DFT results

Within r²SCAN+rVV10, Al3GaB2AsP5 in Cm is found to have a mean electron mass of 0.31 electron masses.
Within DFT-PBEsol, W2Ta in Fmmm is found to have a lattice constant a of 3.181 Å, a lattice constant b of 4.540 Å, a lattice constant c of 13.50 Å, a density of 18.70 g/cm³, a mean distance to the nearest neighbour of 2.727 Å and a shortest distance between two atoms of 2.704 Å.
PtIr6 in R-3m was studied in DFT-PBE, where its density of states within about 0.4 eV of the Fermi level equals 1.088 states/eV per atom.
ordered CdGe0.5Si0.5O3 in P21/c was studied in DFT (r2SCAN), where its mean electron mass equals 0.25 electron masses.